Relaxed structures from a DFT study of these cases:
- an As vacancy with added F near the interface of Al2O3 on In-terminated InAs(001)
- an As vacancy near the interface of Al2O3 on In-terminated InAs(001)

They can include metastable forms and reference structures, such as a clean host or a free molecule. Learned potentials proposed many of the starting structures, and made any amorphous part.

A periodic cell (Al62As40FH2In48O104, charge -1), relaxed in r2SCAN:
257
Lattice="12.2171 0 0 0 12.2171 0 -0.1269 -0.2775 28.9809" pbc="T T T"
In 3.29 5.442 0.029
In 2.684 0.169 0.333
In 6.311 8.735 0.511
In 11.942 9.029 0.504
In 6.166 2.974 0.61
In 8.952 6.133 0.555
In 9.222 11.833 0.629
As 1.389 4.183 1.441
As 4.445 7.308 1.643
As 1.455 10.568 1.785
As 10.742 1.317 1.894
As 4.397 1.485 1.852
As 7.407 10.588 1.985
As 7.553 4.572 2.103
As 10.633 7.411 2.077
In 0.073 5.79 3.243
In 3.001 8.951 3.212
In 9.166 2.922 3.346
In 2.882 3.027 3.344
In 9.074 9.058 3.426
In 5.886 12.139 3.419
In 5.884 5.998 3.494
In -0.006 12.023 3.464
As 7.561 1.4 4.802
As 1.501 7.424 4.796
As 1.484 1.409 4.9
As 10.709 4.404 4.882
As 7.512 7.529 4.9
As 4.444 10.48 4.866
As 4.452 4.387 4.98
As 10.583 10.582 4.962
In 9.108 5.982 6.329
In 12.14 8.951 6.335
In 6.015 9.018 6.444
In 2.947 12.039 6.401
In 8.975 -0.055 6.516
In 6.119 2.815 6.514
In 12.177 2.887 6.451
In 2.972 5.975 6.455
As 4.426 1.355 7.936
As 7.563 4.539 7.898
As 10.629 7.443 7.916
As 1.432 10.49 7.894
F 7.543 1.395 7.984
As 10.666 1.378 7.953
As 1.429 4.45 7.977
As 4.511 7.493 7.976
As 7.545 10.487 7.98
In 8.94 2.817 9.341
In 6.148 0.001 9.414
In 9.085 8.949 9.448
In 12.149 12.026 9.43
In 2.941 2.89 9.462
In 12.05 5.878 9.515
In 6.043 5.966 9.501
In 3.036 9.092 9.453
As 1.488 7.463 10.833
As 10.603 10.526 10.949
As 1.408 1.361 10.995
As 10.5 4.315 11.025
As 4.528 4.354 10.992
As 7.579 7.462 11.044
As 4.539 10.654 10.976
As 7.558 1.46 11.131
In 0.019 8.99 12.342
In 2.951 5.937 12.384
In 2.988 -0.071 12.531
In 5.998 9.031 12.474
In 9.113 12.077 12.501
In 12.066 2.816 12.552
In 9.114 5.941 12.593
In 5.998 2.909 12.684
As 4.382 7.496 13.901
As 10.824 7.483 13.891
As 1.427 4.419 13.963
As 1.415 10.557 13.955
As 7.489 10.633 13.95
As 10.662 1.215 14.205
As 4.438 1.37 14.233
As 7.465 4.532 14.216
In 9.213 9.131 15.155
In 8.773 2.578 15.375
In 3.17 3.278 15.52
In 0.001 5.938 15.523
In 2.932 9.126 15.504
In 5.724 6.004 15.628
H 8.25 7.691 15.686
In 12.019 11.651 15.707
In 5.888 11.868 15.716
O 7.199 1.32 16.015
O 4.723 10.082 16.132
O 11.002 9.887 16.265
O 4.002 5.002 16.505
O 10.892 5.118 16.768
O 6.37 7.54 16.935
O 1.382 6.701 16.995
O 1.172 0.069 17.227
O 3.759 7.695 17.154
Al 5.149 8.758 17.224
O 2.38 2.612 17.345
O 8.291 9.807 17.265
O 8.926 2.662 17.43
O 1.743 9.627 17.481
Al 3.026 6.087 17.572
O 9.744 7.727 17.616
Al 7.949 8.062 17.574
Al 7.256 1.353 17.781
O 11.458 1.802 17.813
O 8.147 5.339 17.832
Al 9.796 5.951 17.753
Al 0.924 1.68 17.932
Al 10.742 9.19 17.855
O 6.008 0.072 17.952
Al 1.337 8.07 18.129
Al 1.849 11.143 18.385
O 8.657 0.458 18.455
Al 8.663 10.949 18.528
Al 8.208 3.779 18.575
O 5.687 9.623 18.617
Al 9.977 1.754 18.716
O 6.718 2.786 18.743
O 10.426 10.661 18.803
O 12.003 8.455 18.917
O 3.414 11.487 18.931
Al 2.934 3.134 18.962
O 2.61 4.874 18.955
Al 5.09 11.238 19.001
O 2.411 7.359 19.33
O 7.558 7.715 19.31
O 5.513 5.128 19.438
O 10.021 5.887 19.496
O 1.596 2.122 19.601
O 9.202 3.048 19.869
Al 6.379 6.508 19.893
O 0.776 11.53 19.881
O 8.033 10.224 19.959
O 4.226 2.641 20.09
Al 5.791 3.542 20.055
Al 6.567 9.16 20.195
Al 11.184 11.515 20.154
O 10.606 0.939 20.316
O 0.229 6.178 20.347
Al 1.945 5.707 20.423
O 5.268 7.821 20.361
O 11.547 3.391 20.497
Al 11.132 5.038 20.543
Al 11.64 7.824 20.565
Al 3.559 7.916 20.55
O 5.543 10.793 20.773
Al 9.072 6.613 20.854
Al 0.841 2.8 21.04
O 9.896 8.162 20.967
O 7.464 6.077 21.247
O 2.98 9.428 21.236
Al 1.533 -0.052 21.411
Al 10.092 2.4 21.372
Al 8.926 9.738 21.433
O 3.1 6.512 21.508
O 10.606 10.539 21.527
O 3.29 0.093 21.624
Al 4.222 1.651 21.646
O 6.691 3.587 21.581
O 1.724 4.233 21.572
O 5.92 1.092 21.666
O 10.115 5.518 21.885
O 7.355 8.811 21.937
Al 4.085 10.661 21.935
O 0.306 8.287 21.959
O 0.828 1.407 22.109
Al 6.596 11.743 22.245
O 8.275 11.172 22.349
O 8.767 1.68 22.35
Al 1.662 9.344 22.507
O 0.847 10.943 22.464
Al 7.072 2.182 22.614
Al 7.085 5.149 22.719
O 3.818 2.712 22.934
O 10.978 2.985 22.946
O 5.28 5.172 23.003
Al 4.037 6.417 22.971
Al 11.423 10.773 23.099
O 4.829 7.929 23.166
O 5.364 10.94 23.18
Al 1.517 4.585 23.356
O 0.144 5.619 23.408
Al 6.542 8.162 23.387
Al 8.98 0.205 23.452
O 10.854 0.224 23.505
O 8.455 4.332 23.522
Al 10.458 4.956 23.593
O 3.018 10.405 23.598
Al 12.073 1.706 23.655
O 7.158 0.583 23.793
Al 0.029 7.436 23.796
O 1.804 8.231 23.831
Al 4.785 3.736 23.922
O 2.853 5.578 24.049
O 7.237 6.623 23.966
O 6.33 2.849 24.184
O 11.503 9.376 24.169
O 1.081 3.147 24.274
O 10.482 6.734 24.288
Al 4.265 11.32 24.456
O 6.581 9.084 24.968
O 8.944 11.341 24.95
O 4.485 0.698 25.057
Al 8.35 3.631 25.131
Al 2.678 9.178 25.064
O 0.638 0.906 25.233
Al 6.49 1.288 25.335
O 10.079 4.153 25.341
Al 7.496 10.474 25.534
O 4.505 4.51 25.554
Al 3.428 5.955 25.735
O 0.392 7.531 25.679
Al 7.321 6.399 25.758
O 3.568 7.759 25.778
O 4.222 10.157 25.784
O 8.182 2.011 25.896
Al 1.318 2.468 25.881
Al 11.997 9.274 25.896
Al 10.45 6.9 26.018
O 1.448 10.156 25.997
O 7.261 4.624 26.161
Al 5.208 8.44 26.171
O 6.452 11.738 26.22
O 11.399 10.922 26.408
Al 0.693 11.784 26.41
O 5.826 6.852 26.515
O 8.747 7.107 26.478
Al 4.104 1.39 26.641
Al 9.717 11.17 26.552
O 5.651 2.241 26.718
O 2.771 2.388 26.744
Al 5.672 4.038 26.778
Al 10.906 4.043 26.878
O 10.732 8.441 26.915
O 8.432 9.966 26.927
O 0.183 3.132 27.02
O 2.305 5.652 27.061
O 11.417 5.724 27.053
Al 5.123 10.975 27.124
Al 0.773 6.608 27.159
Al 8.734 1.787 27.606
O 4.05 -0.034 27.746
O 9.523 0.217 27.698
O 5.523 9.389 27.721
Al 9.107 8.571 27.757
O 10.062 2.903 27.938
O 0.971 0.358 27.987
H 9.154 5.063 28.062
O 5.027 4.259 28.403
O 0.966 7.607 28.524
O 7.55 1.573 28.837
In 11.955 2.046 28.819
O 8.019 7.729 28.916
O 10.017 9.745 28.959

A periodic cell (Al62As40FH2In48O104, net moment 1 μB), relaxed in r2SCAN:
257
Lattice="12.2171 0 0 0 12.2171 0 -0.1269 -0.2775 28.9809" pbc="T T T"
In 3.285 5.434 0.015
O 10.131 10.027 0
In 2.684 0.167 0.325
In 8.952 6.129 0.54
In 6.304 8.724 0.497
In 11.935 9.028 0.473
In 6.167 2.958 0.584
In 9.198 11.849 0.613
As 1.39 4.172 1.436
As 4.441 7.3 1.637
As 4.399 1.483 1.847
As 1.45 10.56 1.772
As 10.737 1.312 1.891
As 7.4 10.582 1.977
As 7.549 4.561 2.086
As 10.638 7.406 2.063
In 0.077 5.782 3.224
In 3 8.948 3.197
In 9.166 2.921 3.334
In 2.883 3.025 3.336
In 9.075 9.055 3.403
In -0.007 12.015 3.449
In 5.886 12.137 3.41
In 5.887 5.993 3.477
As 7.562 1.397 4.796
As 1.502 7.418 4.785
As 1.481 1.404 4.888
As 10.71 4.403 4.871
As 7.513 7.526 4.885
As 4.441 10.479 4.857
As 4.452 4.388 4.971
As 10.582 10.575 4.951
In 9.108 5.979 6.322
In 12.144 8.946 6.332
In 12.176 2.883 6.443
In 6.013 9.014 6.433
In 2.947 12.04 6.397
In 8.975 -0.06 6.514
In 6.117 2.812 6.51
In 2.969 5.971 6.456
As 4.428 1.353 7.93
As 10.668 1.373 7.946
As 7.565 4.534 7.889
As 10.632 7.439 7.908
As 1.433 10.489 7.887
F 7.545 1.391 7.992
As 1.429 4.444 7.971
As 4.512 7.489 7.968
As 7.545 10.48 7.971
In 8.937 2.809 9.348
In 6.153 -0.002 9.421
In 12.155 12.026 9.436
In 2.944 2.887 9.472
In 12.05 5.875 9.522
In 6.048 5.962 9.503
In 9.089 8.945 9.453
In 3.039 9.091 9.459
As 1.491 7.462 10.829
As 10.605 10.527 10.945
As 1.41 1.359 10.997
As 10.501 4.312 11.022
As 4.533 4.354 10.988
As 7.582 7.459 11.041
As 4.54 10.655 10.974
As 7.556 1.458 11.134
In 2.958 5.943 12.394
In 0.024 8.993 12.352
In 2.99 -0.074 12.548
In 6.002 9.031 12.488
In 9.117 12.075 12.513
In 12.069 2.817 12.566
In 9.115 5.941 12.606
In 5.998 2.912 12.697
As 4.39 7.496 13.907
As 10.83 7.481 13.888
As 1.435 4.423 13.96
As 1.418 10.554 13.965
As 7.491 10.637 13.954
As 10.666 1.214 14.208
As 4.435 1.379 14.237
As 7.465 4.535 14.219
In 9.212 9.13 15.17
In 8.776 2.582 15.382
In 3.171 3.291 15.538
In 0.01 5.941 15.528
In 2.93 9.123 15.53
In 5.728 6.003 15.654
H 8.252 7.68 15.665
In 12.019 11.653 15.729
In 5.884 11.876 15.728
O 7.199 1.324 16.012
O 4.731 10.084 16.125
O 11.006 9.883 16.265
O 4.001 5.013 16.519
O 10.892 5.107 16.75
O 6.385 7.546 16.937
O 1.386 6.713 16.991
O 3.776 7.701 17.14
O 1.18 0.068 17.231
Al 5.165 8.766 17.224
O 2.376 2.613 17.348
O 8.313 9.794 17.272
O 8.924 2.663 17.431
O 1.742 9.626 17.482
Al 3.029 6.104 17.596
O 9.752 7.716 17.606
Al 7.959 8.051 17.592
Al 9.799 5.938 17.742
Al 7.256 1.358 17.782
O 11.452 1.783 17.801
O 8.147 5.335 17.809
O 6.005 0.078 17.948
Al 0.92 1.678 17.937
Al 10.734 9.19 17.859
Al 1.324 8.073 18.134
Al 1.851 11.141 18.393
O 8.654 0.457 18.453
Al 8.667 10.949 18.532
Al 8.205 3.782 18.576
O 5.709 9.63 18.613
Al 9.975 1.752 18.718
O 6.713 2.791 18.74
O 10.43 10.666 18.802
O 11.997 8.461 18.923
O 3.421 11.475 18.928
Al 2.928 3.133 18.97
O 2.603 4.872 18.96
Al 5.097 11.239 19.005
O 2.426 7.353 19.308
O 7.57 7.7 19.325
O 5.51 5.13 19.437
O 10.012 5.877 19.486
O 1.588 2.122 19.602
O 9.195 3.043 19.868
Al 6.37 6.508 19.907
O 0.779 11.529 19.884
O 8.036 10.221 19.96
O 4.222 2.642 20.093
Al 5.787 3.544 20.057
Al 6.568 9.165 20.204
Al 11.186 11.516 20.158
O 10.607 0.941 20.315
O 0.227 6.185 20.341
Al 1.938 5.699 20.429
O 5.264 7.829 20.353
O 11.541 3.397 20.482
Al 11.127 5.044 20.543
Al 3.555 7.918 20.547
Al 11.637 7.828 20.574
Al 9.059 6.622 20.835
O 5.543 10.789 20.774
Al 0.827 2.799 21.042
O 9.893 8.166 20.959
O 2.974 9.427 21.236
O 7.458 6.079 21.255
Al 1.534 -0.054 21.417
Al 10.088 2.403 21.37
Al 8.927 9.741 21.437
O 3.092 6.516 21.504
O 10.607 10.54 21.53
O 3.29 0.09 21.625
Al 4.22 1.65 21.648
O 6.689 3.59 21.583
O 1.714 4.231 21.575
O 5.919 1.092 21.663
O 10.111 5.535 21.879
O 7.354 8.813 21.94
Al 4.084 10.657 21.936
O 0.304 8.286 21.968
O 0.828 1.405 22.11
Al 6.595 11.746 22.249
O 8.274 11.177 22.348
O 8.765 1.685 22.352
Al 1.662 9.344 22.515
O 0.846 10.941 22.47
Al 7.069 2.183 22.612
Al 7.083 5.154 22.725
O 3.821 2.71 22.939
O 10.983 2.983 22.931
O 5.276 5.177 22.999
Al 4.031 6.42 22.968
Al 11.422 10.773 23.104
O 4.826 7.932 23.158
O 5.363 10.941 23.182
Al 8.98 0.21 23.449
Al 1.503 4.585 23.357
O 0.133 5.622 23.407
Al 6.538 8.164 23.39
O 10.853 0.225 23.508
O 8.463 4.346 23.522
Al 10.442 4.972 23.59
O 3.019 10.403 23.601
Al 12.071 1.707 23.653
O 7.155 0.588 23.793
Al 0.021 7.438 23.796
O 1.8 8.231 23.842
Al 4.786 3.74 23.919
O 2.844 5.578 24.043
O 7.23 6.627 23.977
O 6.337 2.859 24.187
O 11.5 9.375 24.175
O 1.074 3.148 24.277
O 10.474 6.741 24.295
Al 4.264 11.324 24.456
O 8.941 11.345 24.946
O 6.579 9.088 24.972
O 4.49 0.702 25.062
Al 8.347 3.635 25.127
Al 2.685 9.177 25.067
O 0.644 0.903 25.232
Al 6.49 1.291 25.337
O 10.078 4.149 25.339
Al 7.496 10.477 25.535
O 4.507 4.523 25.552
Al 3.411 5.952 25.725
O 0.378 7.524 25.685
Al 7.331 6.41 25.769
O 3.58 7.752 25.776
O 4.221 10.161 25.786
O 8.18 2.015 25.898
Al 1.318 2.467 25.88
Al 12.001 9.274 25.899
Al 10.463 6.908 26.026
O 1.452 10.149 26.005
O 7.266 4.632 26.162
Al 5.215 8.44 26.179
O 6.455 11.743 26.224
O 11.402 10.921 26.408
Al 0.698 11.781 26.406
O 8.759 7.121 26.487
Al 9.722 11.18 26.542
Al 4.104 1.4 26.641
O 5.852 6.868 26.552
O 5.653 2.251 26.725
O 2.77 2.396 26.747
Al 5.674 4.052 26.775
Al 10.903 4.04 26.874
O 10.748 8.444 26.946
O 8.44 9.975 26.928
O 0.177 3.123 27.021
O 2.297 5.644 27.057
O 11.412 5.72 27.066
Al 5.122 10.982 27.122
Al 0.768 6.601 27.165
Al 8.737 1.788 27.601
O 4.051 -0.025 27.748
O 9.543 0.227 27.691
O 5.52 9.4 27.726
Al 9.108 8.578 27.763
O 10.055 2.91 27.945
O 0.969 0.354 27.988
H 9.126 5.055 28.049
O 5.028 4.261 28.404
O 0.977 7.588 28.538
O 7.563 1.544 28.844
In 11.94 2.03 28.806
O 8.024 7.733 28.928

A periodic cell (Al62As40FH2In48O104, charge +1), relaxed in r2SCAN:
257
Lattice="12.2171 0 0 0 12.2171 0 -0.1269 -0.2775 28.9809" pbc="T T T"
In 3.28 5.431 0.005
O 10.103 10.066 -0.002
In 2.668 0.173 0.309
In 11.918 9.066 0.409
In 8.937 6.138 0.51
In 6.289 8.733 0.486
In 6.154 2.948 0.552
In 9.156 11.883 0.6
As 1.374 4.181 1.421
As 4.419 7.315 1.625
As 4.367 1.497 1.824
As 1.435 10.569 1.757
As 10.716 1.325 1.894
As 10.635 7.436 2.001
As 7.383 10.59 1.977
As 7.527 4.567 2.055
In 0.093 5.847 3.145
In 2.978 8.957 3.18
In 9.148 2.948 3.302
In 2.838 3.009 3.314
In 5.895 6.03 3.438
In 9.063 9.037 3.356
In 0.004 12.048 3.421
In 5.82 12.128 3.363
As 7.461 1.443 4.741
As 10.682 4.507 4.774
As 1.481 7.443 4.784
As 1.465 1.405 4.934
As 4.389 4.454 4.911
As 7.506 7.547 4.889
As 4.412 10.486 4.854
As 10.612 10.549 4.907
In 8.886 12.045 6.231
In 12.172 3.043 6.316
In 9.089 5.987 6.304
In 5.991 2.926 6.359
In 12.134 8.934 6.357
In 6.018 9.06 6.419
In 2.986 12.065 6.42
In 2.945 6.008 6.453
As 10.227 1.72 7.572
As 4.546 1.349 7.927
As 7.582 4.436 7.858
As 4.597 7.44 7.946
As 10.615 7.426 7.916
As 1.555 10.395 7.888
As 1.442 4.432 7.978
As 7.551 10.569 7.968
F 11.389 0.413 8.242
In 3.015 2.878 9.428
In 9.097 8.969 9.421
In 6.095 5.908 9.495
In 12.092 5.9 9.505
In 3.128 8.978 9.454
In 6.044 12.086 9.531
In 8.99 2.991 9.567
In 0.318 11.634 9.805
As 1.52 7.446 10.859
As 1.487 1.389 11.028
As 4.552 4.343 10.991
As 7.606 7.457 11.016
As 10.597 10.45 11.035
As 7.553 1.416 11.075
As 10.596 4.375 11.11
As 4.504 10.583 11.056
In 2.99 5.923 12.409
In 0.05 8.921 12.428
In 6.042 8.985 12.523
In 9.132 12.092 12.524
In 3.017 -0.055 12.627
In 12.104 2.781 12.625
In 9.111 5.976 12.643
In 6.019 2.895 12.68
As 4.4 7.482 13.93
As 7.506 10.645 13.95
As 1.467 4.408 13.98
As 10.837 7.457 13.959
As 1.423 10.553 13.989
As 10.667 1.21 14.231
As 7.469 4.525 14.213
As 4.488 1.384 14.271
In 9.211 9.139 15.183
In 8.786 2.596 15.398
In 2.94 9.121 15.55
In 3.199 3.286 15.563
In 0.029 5.901 15.56
H 8.226 7.698 15.627
In 5.742 5.994 15.677
In 12.024 11.65 15.758
In 5.911 11.862 15.751
O 7.22 1.319 16.018
O 4.752 10.077 16.122
O 11.006 9.885 16.271
O 4.014 5.013 16.539
O 10.894 5.081 16.77
O 6.398 7.543 16.947
O 1.397 6.711 16.995
O 3.789 7.703 17.141
O 1.194 0.067 17.237
Al 5.178 8.764 17.232
O 8.323 9.794 17.282
O 2.38 2.61 17.357
O 8.93 2.669 17.44
O 1.743 9.623 17.488
Al 3.039 6.109 17.618
O 9.748 7.71 17.59
Al 7.961 8.054 17.615
Al 9.796 5.932 17.742
Al 7.264 1.362 17.791
O 11.453 1.764 17.794
O 8.143 5.332 17.796
Al 0.922 1.675 17.946
Al 10.727 9.19 17.865
O 6.015 0.078 17.952
Al 1.318 8.071 18.14
Al 1.857 11.138 18.404
O 8.659 0.461 18.461
Al 8.671 10.955 18.543
Al 8.204 3.788 18.584
O 5.723 9.634 18.616
Al 9.981 1.755 18.726
O 6.713 2.796 18.742
O 10.434 10.668 18.807
O 11.991 8.458 18.923
O 3.43 11.471 18.928
Al 2.926 3.134 18.98
O 2.602 4.872 18.969
Al 5.105 11.24 19.013
O 2.433 7.353 19.302
O 7.575 7.699 19.34
O 5.511 5.135 19.437
O 10 5.878 19.486
O 1.584 2.125 19.608
O 9.193 3.046 19.873
Al 6.366 6.512 19.919
O 0.782 11.531 19.889
O 8.037 10.224 19.966
O 4.222 2.644 20.097
Al 5.786 3.548 20.061
Al 6.569 9.169 20.215
Al 11.189 11.52 20.164
O 10.612 0.946 20.32
O 0.223 6.19 20.34
Al 1.933 5.699 20.436
O 5.262 7.836 20.354
O 11.539 3.403 20.478
Al 11.121 5.05 20.543
Al 3.552 7.924 20.55
Al 11.633 7.832 20.58
Al 9.053 6.63 20.838
O 5.544 10.791 20.78
Al 0.821 2.804 21.048
O 9.891 8.172 20.96
O 2.969 9.431 21.239
O 7.454 6.085 21.264
Al 1.532 -0.049 21.425
Al 10.086 2.409 21.375
Al 8.927 9.747 21.445
O 3.085 6.523 21.506
O 10.604 10.546 21.535
O 3.289 0.093 21.627
O 6.684 3.597 21.588
O 1.708 4.236 21.581
O 5.918 1.098 21.665
Al 4.218 1.653 21.652
O 10.109 5.545 21.881
O 7.353 8.819 21.947
Al 4.082 10.66 21.94
O 0.301 8.29 21.973
O 0.827 1.411 22.116
Al 6.593 11.753 22.253
O 8.762 1.694 22.356
O 8.271 11.183 22.354
Al 1.658 9.349 22.52
O 0.841 10.946 22.476
Al 7.066 2.19 22.616
Al 7.079 5.161 22.732
O 3.818 2.714 22.942
O 10.984 2.991 22.931
O 5.271 5.185 23.002
Al 4.026 6.428 22.969
Al 11.417 10.781 23.109
O 4.821 7.941 23.159
O 5.358 10.953 23.187
Al 1.495 4.593 23.36
O 0.125 5.631 23.412
Al 6.533 8.172 23.395
Al 8.978 0.22 23.451
O 10.85 0.234 23.512
O 8.46 4.354 23.524
Al 10.438 4.983 23.593
O 3.014 10.409 23.603
Al 12.069 1.714 23.655
O 7.151 0.598 23.797
Al 0.012 7.446 23.797
Al 4.78 3.749 23.919
O 1.789 8.241 23.853
O 2.836 5.588 24.043
O 7.224 6.636 23.985
O 6.331 2.869 24.195
O 11.489 9.381 24.18
O 1.07 3.157 24.284
O 10.466 6.75 24.303
Al 4.256 11.338 24.456
O 8.938 11.361 24.949
O 6.574 9.099 24.975
O 4.487 0.716 25.068
Al 8.342 3.647 25.129
Al 2.684 9.187 25.07
O 0.645 0.911 25.234
Al 6.484 1.302 25.339
O 10.074 4.157 25.342
Al 7.49 10.494 25.53
O 4.5 4.534 25.553
Al 3.4 5.961 25.722
O 0.358 7.527 25.693
Al 7.333 6.426 25.775
O 3.579 7.759 25.779
O 4.215 10.173 25.786
O 8.17 2.029 25.905
Al 1.313 2.475 25.884
Al 11.997 9.284 25.899
Al 10.469 6.923 26.035
O 1.447 10.155 26.01
O 7.264 4.646 26.165
Al 5.213 8.45 26.18
O 6.451 11.758 26.228
O 11.396 10.927 26.408
Al 0.69 11.788 26.402
O 8.762 7.142 26.494
Al 9.717 11.194 26.542
Al 4.098 1.415 26.645
O 5.86 6.885 26.569
O 5.65 2.264 26.742
O 2.761 2.406 26.763
Al 5.671 4.071 26.771
Al 10.897 4.051 26.876
O 8.432 9.992 26.925
O 0.165 3.125 27.024
O 10.753 8.458 26.976
O 2.289 5.649 27.057
O 11.405 5.728 27.082
Al 5.115 10.995 27.119
Al 0.764 6.608 27.172
Al 8.732 1.798 27.599
O 4.044 -0.013 27.749
O 9.558 0.249 27.688
O 5.511 9.415 27.727
Al 9.093 8.597 27.763
O 0.948 0.359 27.988
O 10.041 2.929 27.955
H 9.092 5.053 28.023
O 5.024 4.274 28.403
O 0.982 7.597 28.544
In 11.913 2.026 28.793
O 7.57 1.521 28.856
O 8.013 7.751 28.932
